First-principles data

Q: What does GGA-PBEsol give for the (010) surface of marcasite-type CrSb$_2$ (thickness t = 13.8 Å) (remark: not the ground state)?
A: The mean density of states in a window of roughly ±0.2 eV centred on E$_F$ is 0.759 states/eV per atom, the spin polarization near E$_F$ is 11.90 % and the largest on-site spin moment is 3.390 μ_B.

Task: estimate the GGA-PBEsol result for a two-dimensional (2D) nanosheet of 1T-PtSSe (5 ML) (remark: doubtful).
Answer: mean density of states in a window of roughly ±0.2 eV centred on E$_F$ 0.168 states/eV per atom

Q: What does r2SCAN+rVV10 give for a two-dimensional (2D) nanosheet of ReMoS$_4$ (Cm, No. 8) (number of layers: 1)?
A: The mean density of states in a window of roughly ±0.2 eV centred on E$_F$ is 0.482 states/eV per atom.

Q: What does r²SCAN give for the (11$\bar{2}$0) surface of AlSrGe (P$\bar{6}$m2, No. 187) (thickness t = 8.7 Å)?
A: The mean density of states in a window of roughly ±0.2 eV centred on E$_F$ is 0.456 states/eV per atom.

Q: What does GGA-PBE give for the (11$\bar{2}$0) surface of AlAg (P$\bar{6}$m2, No. 187) (thickness t = 6.0 Å) (remark: doubtful)?
A: The mean density of states in a window of roughly ±0.2 eV centred on E$_F$ is 0.310 states/eV per atom.

Q: What does LDA give for the (0001) surface of Ti$_2$O$_3$ (R$\bar{3}$c, No. 167) (thickness t = 6.9 Å)?
A: The mean density of states in a window of roughly ±0.2 eV centred on E$_F$ is 1.161 states/eV per atom.

Task: estimate the GGA-PBEsol result for the (10$\bar{1}$0) surface of TiHf$_2$CN$_2$ (P$\bar{3}$m1, No. 164) (thickness t = 11.0 Å).
Answer: mean density of states in a window of roughly ±0.2 eV centred on E$_F$ 0.361 states/eV per atom

Q: What does r²SCAN give for the (010) surface of Ni$_2$Pt$_2$Co (Imm2, No. 44) (thickness t = 5.4 Å)?
A: The mean density of states in a window of roughly ±0.2 eV centred on E$_F$ is 1.027 states/eV per atom, the spin polarization near E$_F$ is -57.36 % and the largest on-site spin moment is 2.155 μ_B.

Q: What does GGA-PBE give for the (110) surface of Ni$_2$RuSi$_6$ (Immm, No. 71) (thickness t = 6.3 Å)?
A: The mean density of states in a window of roughly ±0.2 eV centred on E$_F$ is 0.329 states/eV per atom.

Q: What does optB88-vdW give for the (111) surface of alpha-Sn (Fd$\bar{3}$m, No. 227) (hydrogen-terminated film, 11.3 Å thick)?
A: The mean density of states in a window of roughly ±0.2 eV centred on E$_F$ is 0.035 states/eV per atom and the surface energy γ relative to the bulk crystal and gas-phase H$_2$ is 0.439 J/m2.

Task: estimate the GGA-PBEsol result for the (100) surface of Sn$_2$Cu$_2$Ag (C2/m, No. 12) (thickness t = 7.7 Å) (remark: doubtful).
Answer: mean density of states in a window of roughly ±0.2 eV centred on E$_F$ 0.319 states/eV per atom

Q: What does GGA-PBEsol give for the (110) surface of CaF2-type CoSi$_2$ (thickness t = 5.6 Å)?
A: The mean density of states in a window of roughly ±0.2 eV centred on E$_F$ is 0.481 states/eV per atom.

Task: estimate the GGA-PBEsol result for the (10-10) surface of TaN (P-62m) (12.0 Å film).
Answer: mean density of states in a window of roughly ±0.2 eV centred on E$_F$ 0.343 states/eV per atom

Q: What does GGA-PBE give for eta-AuSn4 (Ccce)?
A: The mean density of states in a window of roughly ±0.2 eV centred on E$_F$ is 0.474 states/eV per atom.

Task: estimate the GGA-PBEsol result for the (11$\bar{2}$0) surface of NbTaC (P3m1, No. 156) (thickness t = 7.8 Å).
Answer: mean density of states in a window of roughly ±0.2 eV centred on E$_F$ 0.629 states/eV per atom

Task: estimate the GGA-PBEsol result for Al (Fm$\bar{3}$m, No. 225).
Answer: mean density of states in a window of roughly ±0.2 eV centred on E$_F$ 0.406 states/eV per atom and mean magnitude of the group velocity on the Fermi surface 14.29 10⁵ m/s